First-principles data

güggenite (MgCu2O3), +1% uniaxial strain along [100], other dimensions held by r2SCAN => strain-induced change in total energy 0.860 meV per atom, σ_uniaxial (tensile > 0) 3.360 GPa
PdCu8 (space group I4/mmm), +2.4% uniaxial strain along [001] by PBEsol => strain-induced change in total energy 1.782 meV per atom, σ_uniaxial (tensile > 0) 2.332 GPa